Relaxed structures from a DFT study of the aqueous cleavage of the Si-O bond of Si(OH)3-OB(OH)2 (a cluster model of borosilicate glass) by H2F3⁻; 3 further explicit waters

They can include metastable forms and fragments. Learned potentials proposed many of the starting structures.

The reactants' complex (1 B, 3 F, 13 H, 9 O and 1 Si atoms, charge -1, singlet), relaxed in B3LYP-D4 in a continuum of water:
27
pbc="F F F"
O -1.51 1.524 1.819
B -1.128 0.238 2.038
O -0.992 -0.25 3.317
O -0.877 -0.615 0.987
Si 0.06 -1.893 0.6
O 1.567 -1.314 0.3
O 0.049 -3.053 1.752
O -0.518 -2.645 -0.714
F -2.389 0.39 -2.436
F 1.325 2.044 -1.285
F -0.643 -1.099 -2.847
O -1.311 2.29 -0.731
O 1.613 -0.12 -2.17
O 2.167 1.141 1.117
H -1.473 1.788 0.855
H -1.177 0.416 3.997
H 1.759 -0.667 -1.355
H 0.303 -2.813 2.656
H -0.597 -2.122 -1.552
H -1.622 -0.273 -2.628
H 1.812 -0.434 0.714
H -1.738 1.642 -1.329
H -0.352 2.233 -0.948
H 0.735 -0.454 -2.539
H 1.462 0.952 -1.773
H 1.632 1.492 1.846
H 1.843 1.605 0.309

The products' complex (1 B, 3 F, 13 H, 9 O and 1 Si atoms, charge -1, singlet), relaxed in B3LYP-D4 in a continuum of water:
27
pbc="F F F"
O 2.168 -1.487 -0.835
B 1.387 -0.4 -1.112
O 2.002 0.827 -1.037
O 0.049 -0.459 -1.44
Si -1.268 1.255 1.504
O -1.093 -0.269 2.012
O -1.428 1.35 -0.119
O -0.113 2.204 2.118
F -2.634 1.893 2.077
F 0.894 -3.904 -0.904
F -1.089 -2.824 -1.388
O 2.429 1.598 1.612
O 0.426 2.994 -1.461
O -2.406 -2.241 0.838
H 1.723 -2.36 -0.865
H 1.42 1.598 -1.267
H -1.6 -1.007 1.559
H -0.966 0.651 -0.654
H 0.846 1.973 1.953
H -0.036 -3.462 -1.126
H -0.367 -1.36 -1.452
H 2.73 0.838 2.134
H 2.398 1.274 0.683
H -0.371 2.627 -1.024
H 0.163 3.141 -2.382
H -3.304 -1.974 0.588
H -1.958 -2.474 -0.014

The reactants' complex (1 B, 3 F, 13 H, 9 O and 1 Si atoms, charge -1, singlet), relaxed in B3LYP-D4 in a continuum of water:
27
pbc="F F F"
O 0.004 -3.462 3.821
B -0.277 -2.944 2.585
O -0.912 -3.768 1.696
O 0.074 -1.646 2.28
Si -0.072 -0.704 0.946
O -0.871 -1.636 -0.134
O -0.857 0.636 1.415
O 1.398 -0.336 0.324
F -2.694 1.056 -2.31
F 1.159 2.603 -1.817
F -1.142 -0.66 -2.552
O -1.235 2.494 -0.454
O 1.25 0.312 -2.35
O 2.362 2.129 0.61
H 0.452 -2.828 4.4
H -1.077 -3.315 0.846
H 0.33 -0.029 -2.551
H -0.993 1.359 0.734
H 1.788 0.559 0.543
H -2.015 0.283 -2.435
H -1.003 -1.32 -1.067
H -1.825 2.063 -1.107
H -0.389 2.617 -0.936
H 1.19 1.514 -2.115
H 1.453 -0.077 -1.463
H 1.933 2.637 1.315
H 1.966 2.465 -0.224

An intermediate (1 B, 3 F, 13 H, 9 O and 1 Si atoms, charge -1, singlet), relaxed in B3LYP-D4 in a continuum of water:
27
pbc="F F F"
O -3.21 0.414 -0.795
B -2.088 -0.296 -0.427
O -2.256 -1.586 0.069
O -0.827 0.166 -0.529
Si -0.08 1.683 -0.904
O 1.127 0.85 -1.743
O 0.117 2.004 0.742
O -1.46 2.237 -1.699
F 0.725 3.189 -1.279
F 2.529 -1.436 1.26
F 1.517 1.008 4.563
O 0.672 0.051 2.505
O 1.868 -1.603 -0.999
O -0.277 -3.226 -0.987
H -2.91 1.263 -1.186
H -3.18 -1.879 0.072
H 1.57 -0.7 -1.303
H 0.588 2.83 0.926
H -1.4 3.145 -2.026
H 1.831 1.416 -2.091
H 1.174 0.611 3.692
H 1.358 -0.507 2.066
H 0.454 0.766 1.85
H 1.064 -2.195 -1.024
H 2.227 -1.512 0.212
H -1.012 -2.719 -0.571
H -0.12 -3.976 -0.393
